Calculated properties

Formula & Symmetry & System & Theory & Remark & Result \\
\hline
bare TiN(100) & - & N atom (in C3H10NSi; bonded to H and Si, and to Ti of the surface) of the adsorbed product of the step SiMe3(NHSiMe3) → SiMe3* + NHSiMe3*, coverage 0.86 per nm² & r2SCAN ΔSCF on r2SCAN+rVV10 geometries & not checked against measurements; the program warned about the relaxation's electronic state; the product may have lower forms & initial-state part of the N 1s shift (relative to N bonded to H and 2 Si in gaseous SiMe3(NHSiMe3), after adding the adsorbate-free surface's work function) -0.71 eV \\
TiSi2 & Cmcm & Fe on Ti's site, rich limits set by the pure elements or spontaneous vacancies, ignoring other compounds & optB86b-vdW on r2SCAN geometries & not checked against measurements & solution energy of Fe under Ti-rich conditions, relative to bulk Fe 2.47 eV; solution energy of Fe under Si-rich conditions, relative to bulk Fe 0.78 eV \\
In-Ga-Zn oxide (amorphous, 10:1:1 metal atomic ratio) & - & In atom (bonded to 6 O; 3.89 Å from the defect) at interstitial H (charge -1; as H on metal; nearest metals In at 1.9 Å, In at 2.0 Å, Zn at 2.5 Å, In at 3.0 Å and In at 3.6 Å) & DFT-r2SCAN & such values missed their lab check, which had only other elements; a learned potential made the glass; usually not the lowest form at this charge; the sign means little, as η is near 1 & ¹¹⁵In quadrupolar coupling constant C_Q -169 MHz; ηQ 0.97 \\
hexagonal boron nitride & - & C(B)–C(B), at the measured lattice, charge +1, C2v symmetry, atom: the other of the defect's two C, with 3 N as neighbours & RPBE & - & highest single-atom vibrational wavenumber with all other atoms frozen 1167 1/cm \\
beta-gallium oxide & - & Al(Ga)–V(O), 3 Ga around the O site (mean 1.91 Å) and 6 O around the Ga site (mean 2.00 Å), M = 1 μ_B for charge +1, 0 μ_B for charge 0, charge 0 in its metastable form & DFT-HSE06 & one charge is never the lowest (negative U); the pair isn't bound at some charges; such values missed their lab check & relaxation energy in charge state +1, from the equilibrium geometry of charge state 0 1.80 eV; Huang–Rhys factor for lattice relaxation after the charge-state change 0 → +1, evaluated in charge state +1 64; effective mode energy in charge state +1, one-dimensional +1/0 configuration coordinate 25 meV; relaxation energy in charge state 0, from the equilibrium geometry of charge state +1 1.27 eV; Huang–Rhys factor for lattice relaxation after the charge-state change +1 → 0, evaluated in charge state 0 47; effective mode energy in charge state 0, one-dimensional +1/0 configuration coordinate 22 meV \\
polar o-HfO2 co-doped on the cation sublattice with Ba (3.12%) and Ta (6.25%) & - & stress-free, one Hf29Ta2BaO64 SQS, homogeneous ferroelectric reversal along the tetragonal-mediated path & r2SCAN+rVV10 & not checked against measurements & barrier height for polarization switching 70.8 meV per formula unit; energy of the switched state referenced to the as-built state, dopants staying on the same sites -7.4 meV per formula unit; spontaneous polarization Ps (half the switched charge along c) 54.0 μC/cm² \\
Si2N2O & Cmc21 & Ni on Si's site, net spin 4 μB at charge 0 and 3 μB at charge -1 & DFT-r2SCAN & the spin is unsure; this method missed its lab check & charge-state transition level (1-/0) referenced to the VBM 0.82 eV; charge-state transition level (1-/0) under the CBM 4.80 eV \\
wurtzite gallium nitride & P6_3mc, No. 186 & Li(Ga)–Sc(Ga), charge -2, Cs symmetry, local vibrational mode: the highest of 9, mostly of atoms other than the defect's Li & RPBE at r2SCAN's lattice & may lie within the host's longitudinal optical band & mode frequency (harmonic) 745 1/cm \\